Computed values

According to r²SCAN with half a core hole, an O atom (neighbours Ga at 1.84 Å (which has 4 O), Ga at 1.95 Å (5 O), In at 2.13 Å (5 O)) in amorphous InGaZnO4 (cooled at 270 K/ps) (defect-free, quenched sample 3, 1 eV broadening, energy scale calibrated to ZnO's measured peak) (remark: such values missed their lab check; a learned potential made the glass) has an onset of the O K-edge absorption (where the cross-section reaches 0.25 Mb) of 532.13 eV, a centroid of the O K-edge absorption (over 528 to 548 eV) of 539.10 eV, a peak energy of the O K-edge absorption (1st of 4 peaks) of 534.0 eV, a peak energy of the O K-edge absorption (2nd of 4 peaks) of 535.5 eV, a peak energy of the O K-edge absorption (3rd of 4 peaks) of 537.4 eV and a peak energy of the O K-edge absorption (4th of 4 peaks) of 545.0 eV.